First-principles data

According to transition-state theory on ωB97M-V//r2SCAN+rVV10, the reaction Hf(NMe2)4 → HfC8H24N4(H)* (in which the surface's O-H bond parts, with what it took from the surface in brackets; Hf(NMe2)4 = tetrakis(dimethylamido)hafnium) at a full inhibitor layer of phenylphosphonic acid (bound by PhPO3H2 + OH* → PC6H5O3* + H* + H2O; 3.3 per nm²) on amorphous HfO2 with 6.7 OH per nm² (1.19 nm² cell, gas at 10 Pa) (remark: not checked against measurements; one patch of a glass that a learned potential made; the product can fall back, so it assumes a further step that takes 1 s; with estimated vibrations) has a log10 of the net rate per site in s⁻¹, ignoring competing reactions (150 °C) of -15.2, a log10 of the net rate per site in s⁻¹, ignoring competing reactions (250 °C) of -16.2 and a log10 of the net rate per site in s⁻¹, ignoring competing reactions (350 °C) of -17.0.